With PET-OMat-S (machine-learned potential), we obtain for Sr3Mn2NiO9 [P-3m1] (remark: doubtful: the cell and its end members may not have kept one structure) a mixing energy relative to SrNiO3 and SrMnO3 in the Pm-3m structure of -25.62 meV per atom.